We ran OFR2 on HfPtS5TeZr (space group Cm) and found that its density of states N(E) averaged over approximately EF ± 0.4 eV is 0.323 states/eV per atom.
When La6MnZnN2 (space group I4/mmm) is calculated with r²SCAN, the density of states N(E) averaged over approximately EF ± 0.4 eV is 0.778 states/eV per atom, the spin polarization around the Fermi energy is -14.52 % and the highest spin moment of any atom is 4.556 μB.
We ran HSE12s on AgSb2F12 (space group P-1) and found that its density of states N(E) averaged over approximately EF ± 0.4 eV is 0.178 states/eV per atom.
We ran optB88-vdW on AlHf2Rh6Sc3 (space group Immm) and found that its density of states N(E) averaged over approximately EF ± 0.4 eV is 0.594 states/eV per atom.
When Ti2NbAl9 (space group Fmmm) is calculated with BEEF-vdW, the density of states N(E) averaged over approximately EF ± 0.4 eV is 0.371 states/eV per atom, the shear modulus (VRH average) is 97.18 GPa, the Hill-averaged Young's modulus is 227.6 GPa, the Γ-point frequency of the computational cell's topmost phonon branch is 373.8 cm-1, the isotropic Poisson ratio (VRH) is 0.171 and the longitudinal sound speed in the polycrystalline material is 8.073 km s⁻¹.
We ran vdW-DF-cx on Nb2Pd3Zn6Zr (space group Imm2) and found that its density of states N(E) averaged over approximately EF ± 0.4 eV is 0.403 states/eV per atom.
We ran WC on MgNi2Al (space group P4/mmm) and found that its density of states N(E) averaged over approximately EF ± 0.4 eV is 0.497 states/eV per atom.
When LiNiPd6Pt4 (space group I4/mmm) is calculated with optB86b-vdW+SOC, the density of states N(E) averaged over approximately EF ± 0.4 eV is 1.321 states/eV per atom, the highest spin moment of any atom is 0.718 μB and the largest single-atom μ_orb (magnitude) is 0.085 μB.
When Fe5Ga2Ni (space group I4/mmm) is calculated with LDA, the density of states N(E) averaged over approximately EF ± 0.4 eV is 0.883 states/eV per atom, the spin polarization around the Fermi energy is -29.29 % and the highest spin moment of any atom is 2.300 μB.
We ran r²SCAN on MoW2RuCN (space group Imm2) and found that its density of states N(E) averaged over approximately EF ± 0.4 eV is 0.557 states/eV per atom, its Γ-point frequency of the computational cell's topmost phonon branch is 748.7 cm-1 and its ΔE_mix vs. Imm2 Mo3RuCN and Imm2 W3RuCN is 4.633 meV/atom.
When TiRh3 (space group R-3m) is calculated with HSE12s, the density of states N(E) averaged over approximately EF ± 0.4 eV is 0.586 states/eV per atom.
When Ta2Nb2S7Se (space group P3m1) is calculated with HSE12, the density of states N(E) averaged over approximately EF ± 0.4 eV is 0.405 states/eV per atom.
When BaMo2O6Pb (space group Fm-3m) is calculated with MS0, the density of states N(E) averaged over approximately EF ± 0.4 eV is 0.403 states/eV per atom.
When ScSi2 (space group P2_1/m) is calculated with r²SCAN, the density of states N(E) averaged over approximately EF ± 0.4 eV is 0.378 states/eV per atom.
When B2HfNi2 (space group Fmmm) is calculated with LDA, the density of states N(E) averaged over approximately EF ± 0.4 eV is 0.543 states/eV per atom.
We ran LDA on Ge2MnRuY (space group F222) and found that its density of states N(E) averaged over approximately EF ± 0.4 eV is 0.538 states/eV per atom, its spin polarization around the Fermi energy is -9.88 % and its highest spin moment of any atom is 2.618 μB.
When ordered Sr0.5Ca0.5Sb2 (space group P-1) (biaxial ε∥ = +1%, (001) plane) is calculated with optB88-vdW (remark: doubtful), the density of states N(E) averaged over approximately EF ± 0.4 eV is 0.290 states/eV per atom.
When Ta6C5 (space group C2/m) (+2% biaxial strain in the (001) plane) is calculated with LDA, the density of states N(E) averaged over approximately EF ± 0.4 eV is 0.317 states/eV per atom, the energy difference ΔE with respect to the unstrained lattice is 15.30 meV/atom and the mean in-plane stress σ∥ (positive = tensile) is 10.32 GPa.
We ran r²SCAN on Pd2RhAl3 (space group P-3m1) and found that its density of states N(E) averaged over approximately EF ± 0.4 eV is 0.425 states/eV per atom, its shear modulus (VRH average) is 48.32 GPa, its Hill-averaged Young's modulus is 133.4 GPa, its Γ-point frequency of the computational cell's topmost phonon branch is 295.7 cm-1, its ΔE_mix vs. Pm-3m RhAl and Pm-3m PdAl is 38.27 meV/atom and its isotropic Poisson ratio (VRH) is 0.380.
When Al2RhRu2Ti (space group P2/m) is calculated with MS-PBEl, the density of states N(E) averaged over approximately EF ± 0.4 eV is 0.414 states/eV per atom.
When SrEuAu2P2 (space group Imm2) (on the lattice of SrCaAu2P2) is calculated with HSE, the density of states N(E) averaged over approximately EF ± 0.4 eV is 0.107 states/eV per atom, the spin polarization around the Fermi energy is 46.90 % and the highest spin moment of any atom is 6.951 μB.
When AlBInSb3 (space group Cm) is calculated with r²SCAN, the density of states N(E) averaged over approximately EF ± 0.4 eV is 0.080 states/eV per atom.
When Al2CoPt (space group P2_1) is calculated with HSE, the density of states N(E) averaged over approximately EF ± 0.4 eV is 0.185 states/eV per atom, the spin polarization around the Fermi energy is -29.95 %, the highest spin moment of any atom is 1.530 μB and the ΔE_mix vs. P213 PtAl and P213 CoAl is -150.1 meV/atom.
We ran r²SCAN on ZrCrGe (space group I4/mmm) (remark: doubtful: the cells may be in different spin or electronic states, so their differences needn't come from the stated change) and found that its density of states N(E) averaged over approximately EF ± 0.4 eV is 0.579 states/eV per atom and its Γ-point frequency of the computational cell's topmost phonon branch is 315.9 cm-1.